Computed values

formula & symmetry & system & method & remark & result \\
\hline
amorphous InGaZnO₄ capped with amorphous SiO₂ (model no. 2) & - & O atom (bonded to 1 N at 1.24 Å and 1 Zn at 2.21 Å with an angle of 99°; bonded to the added N; 2.4 Å into the amorphous InGaZnO4 from the interface) at an O vacancy with added N (charge +5; 2.8 Å into the amorphous InGaZnO4 from the interface) in a stack & HSE06 & one small model of the interface; includes a wider rearrangement of the stack; an unsure alignment; atoms move off their sites; the defect has rebonded away from its first site & ground-state IAO charge of O -0.40 e \\
AlN(101̄0) with NH₂ and H coadsorbed one per site on all first-layer Al and N atoms respectively & - & band of the rock of NH2 bonded to Al (6 modes per cell) at the reacting site before the step N-H* + HfCl4 → N-HfCl3* + HCl, 0.9 nm² cell & PBEsol & not checked against measurements; rough, from few k-points & IR band intensity per simulation cell (sum over both field directions parallel to the surface) 240 km/mol \\
clean InSb(110) surface & - & reaction Al(CH3)3(g) → Al(CH3)2* + CH3* (dissociative adsorption; Al(CH3)2 goes to the Sb atom and CH3 to the In atom) at two bonded surface atoms (bare In and bare Sb), 1.80 nm² cell & r²SCAN+rVV10 & - & transition-state interatomic distance of the Al–Sb bond made in the reaction 2.63 Å; transition-state interatomic distance of the C–In bond made in the reaction 2.22 Å; d(Al–C) at the TS (bond cleaved) 2.91 Å; lower bound on the imaginary vibrational wavenumber of the transition state 56 1/cm \\
wet-etch step in which HF in water breaks the Sc-N bond of the ScN cluster model Sc(OH)₂(H₂O)-NHSc(OH)₂(H₂O) & - & 3 further explicit waters, etchant at 1 mol/L, a path on which the metal first binds the new group & ωB97M-V/SMD//B3LYP-D4 & this method missed its lab check; the metal has fewer neighbors than in many solids, so may react far more easily than its film; the metal may hold too few waters; ωB97M-V's barriers on metals are below measured ones; forms with a further bridge, which can be much lower, were left out & gas-phase ΔE_el part of the activation Gibbs energy at 25 °C 10.6 kJ mol⁻¹; continuum solvation contribution to ΔG‡ at 25 °C 29.8 kJ mol⁻¹; zero-point vibrational energy (ZPVE) contribution to the Gibbs energy of activation at 25 °C 5.6 kJ mol⁻¹; thermal enthalpy term ΔH‡_therm of the Gibbs energy of activation at 25 °C -10.4 kJ mol⁻¹; activation entropy term −TΔS‡ at 25 °C 22.3 kJ mol⁻¹ \\
extra Ir atom in organosilicate low-k glass (SiCOH) with one methyl group bonded to each Si & - & Fermi level at mid-gap & r²SCAN & not checked against measurements; the glass is a bond-switching model & q of the most stable charge state 0.00 e \\
Si dangling bond back-bonded to one Ge, one O and one Si near the interface of HfO₂/SiO₂ on Si₀.₅Ge₀.₅(001) pseudomorphically strained to Si & - & 0.4 Å into the Si0.5Ge0.5 from interface 4, the lower (001) face of Si0.5Ge0.5 against SiO2, total charge 0, reaction: among the atoms of Si• + HF, a step that breaks Hf-F and forms Si-F & r²SCAN+rVV10 & one path at one site in one model; a more direct path may be much lower; not checked against measurements & E_TS − E(DB⁰) − E(HF, gas) -0.51 eV \\
mono-Br-terminated Ge(100)-(2×1) (one Br bonded to each dimer atom) & - & etch step (*Ge)2(*GeBr)GeBr + Cl(g) → (*Ge)2GeBrCl + *GeBr• (Cl• breaking the Ge-Ge dimer bond), 1.28 nm² cell & rev-vdW-DF2//r²SCAN+rVV10 & r2SCAN+rVV10 missed its lab check on barriers; a barrierless path may exist; semilocal DFT tends to lower or remove radicals' barriers; without the halogen atom's spin-orbit coupling & transition-state energy relative to the separated reactants -1.40 eV \\
m-HfO₂ & - & pair made of Nb at the Hf position and Sc at the Hf position, charge +1, spin 1/2, about C1 symmetry, nucleus: O with 2 Hf at 2.04 Å and 1 Sc at 2.13 Å, 2.71 Å from the atom with the most spin & HSE06 & - & net p-electron spin within the atom's projector augmented-wave sphere 0.042 electrons \\
zinc-blende GaAs & - & interstitial Si atom, neutral & r²SCAN & its structure depends on the supercell's size & smallest eigenvalue of the on-site force-constant matrix of Si 8.1 eV/Å²; intermediate principal value of the onsite force-constant tensor Φ_ii of the silicon atom 11.8 eV/Å²; on-site spring constant k_max of silicon in the direction of greatest stiffness 15.7 eV/Å² \\
NH3 adsorbed on Ru(10-15) precovered with 1.2 dmpd per nm² & - & 1.69 nm² cell, dmpd: 2,4-dimethylpentadienyl & r²SCAN+rVV10//rev-vdW-DF2 & the same calculation in rev-vdW-DF2 missed its lab check on clean surfaces & binding energy to the surface (negative if bound) -1.34 eV \\
isolated Y atom dissolved in a-SiOC (9% C, no H) & - & mean over cells' lowest sites & DD-PBE0 on r²SCAN geometries & not checked against measurements; the glass is a bond-switching model & trap level E_t − E_v (+/0) 5.41 eV \\
hydroxylated monoclinic ZrO2(-111), with 2.3 terminal OH, 2.3 bridging OH and 2.3 H2O per nm² & - & In atom (in C2H6In; bonded to 2 C, and to 2 O of the surface) of the adsorbed product of the step O-H* + InMe3 → O-InMe2* + CH4, coverage 0.75 per nm² & r²SCAN ΔSCF on r²SCAN+rVV10 geometries & its lab check passed, but had no case like this; its calibration, in a metal, may not carry over; the product may have lower forms & In 3d5/2 core-level binding energy (CLBE, from the surface's pre-adsorption vacuum level, aligned to one measured peak) 449.43 eV \\
Cl transfer from adsorbed MoCl₅ to the Mo/Si-terminated tetragonal MoSi₂(110) surface to give MoCl₄* and Cl* & - & - & rev-vdW-DF2 & this method missed its lab check & activation barrier relative to the adsorbed reactant 0.42 eV; transition-state energy relative to the gas-phase reactant -5.38 eV \\
beta-Si₃N₄ & - & pair made of Ti at the Si position and an interstitial H atom, net spin 1 μB at charge -2 and 0 μB at charge -3, in a metastable form at charge -2 & HSE06 & a lower electronic state was found; the pair isn't bound at some charges; such energies were too low in their lab check & vertical photoionization energy for electron emission from charge state -3 1.83 eV; photon energy of vertical emission on hole capture at charge -3, if radiative 3.93 eV \\
hydroxylated α-Al2O3(1-102), with 4.1 terminal OH and 4.1 bridging OH per nm², after adsorbing 6.6 HCl per nm² & - & removal of one surface atom as AlCl3(g), 1.22 nm² cell & RPBE//r²SCAN+rVV10 & not checked against measurements; a rebuilt layer, which a real surface needn't reach; an upper bound; the starting surface has a lower form & lowest removal energy found among the sites, with any ligands supplied by the surface 0.52 eV \\
amorphous oxide with a metal composition of In:Ga:Zn = 1:1:2 & - & H atom (neighbours Zn at 1.67 Å (which has 3 O), In at 2.04 Å (5 O), In at 2.40 Å (5 O); nearest O at 2.69 and 2.75 Å) at an O vacancy holding one H (charge +1; as H on metal; the missing O was bonded to 2 In and 2 Zn; nearest metals Zn at 1.7 Å, In at 2.2 Å, In at 2.5 Å, Zn at 2.7 Å and Ga at 3.2 Å) & LAK on r²SCAN geometries & such values missed their lab check, which had only other elements; a learned potential made the glass & nuclear quadrupole coupling constant C_Q of ²H 0.045 MHz; quadrupole asymmetry parameter η 0.22 \\
amorphous Ga2O3 & - & Ga atom (bonded to 4 O; 2.96 Å from the defect) at interstitial H (charge +1; as a hydroxyl; nearest metals Ga at 2.4 Å, Ga at 2.5 Å, Ga at 2.7 Å, Ga at 3.0 Å and Ga at 3.5 Å) & HSE06 on r²SCAN geometries & such values missed their lab check; a learned potential made the glass; includes a lasting rearrangement of the glass; the sign means little, as η is near 1 & ⁷¹Ga quadrupole coupling C_Q (eQV_zz/h) 19.0 MHz \\
hexagonal Ti₂AlC & #194 & Ni diffusion by exchange with a vacancy, on Al's site, paired with a vacancy of Al & RPBE on r²SCAN geometries & the same calculation in r2SCAN missed its lab check; a lower path may be missing & diffusion activation energy at constant vacancy concentration 0.67 eV \\
[AsO(C₆H₄O₂)(OH)]²⁻(aq) & - & trigonal pyramidal, singlet, ligand bound by 1 phenolic O; ligand, in any protonation state: catecholate & B3LYP-D4/C-PCM with no outer waters & - & d(As–O_phenolic) 1.927 Å; As–O distance (terminal oxo) 1.702 Å; As–OH bond length 1.846 Å \\
aqueous oxidation of the Ge-Ge bond of Ge(OGeH3)3-GeH3 (a cluster model of germanium under its native oxide) by HO2⁻ & - & 3 further explicit waters, etchant at 1 mol/L, multistep oxidation & r²SCAN-D4/SMD//B3LYP-D4 & this method missed its lab check; ωB97M-V's barriers for Ge and SiGe are far above those from measured etch rates & Gibbs free energy barrier at 25 °C (largest rise from the reactants or any preceding minimum) 23.1 kJ mol⁻¹; log10(k_Eyring/s⁻¹) per bond at 25 °C with 1 mol/L etchant 8.7 \\
MoP & P-6m2 & Pd on Mo's site & r²SCAN & not checked against measurements & solution energy of Pd relative to bulk Pd and bulk Mo 1.77 eV \\
amorphous ternary oxide containing indium and gallium in a mole ratio of 1 to 1 & - & Ga atom (bonded to 5 O; 3.25 Å from the defect) at an O vacancy (charge +2; the missing O was bonded to 3 In; nearest metals In at 2.7 Å, In at 2.7 Å, Ga at 2.8 Å, In at 2.9 Å and In at 3.2 Å) & HSE06 on r²SCAN geometries & such values missed their lab check; a learned potential made the glass & ⁷¹Ga quadrupole coupling C_Q (eQV_zz/h) -18.2 MHz \\
Si2Cl6 adsorbed on Si-terminated Mo3Si(110) precovered with 5.2 I per nm² & - & 1.35 nm² cell & RPBE//rev-vdW-DF2 & the same calculation in rev-vdW-DF2 missed its lab check on clean surfaces; it binds differently on the clean surface & adsorption energy relative to that on the clean surface (positive = destabilized) -0.55 eV \\
glassy CaMgSi₂O₆ & - & reaction Si-O + NH3 → Si-NH2 + H-O of one molecule with one Si-O bond, at one 1.62 Å bond picked for a low transition state, with the attacked Si bonded to 4 O, and the leaving O to 1 Si, 2 Mg and 1 Ca at angles of 77°, 96° and 147° to the bond & r²SCAN+rVV10 & barely checked against measurements; a learned potential made the glass; other bonds change too; probably about 0.2 eV too low, to judge by coupled cluster on molecules; the search is unsure in glasses with a metal; the highest of 3 saddles; the attacked bond doesn't fully break & TS energy (relative to the isolated molecule and bare glass) 1.06 eV \\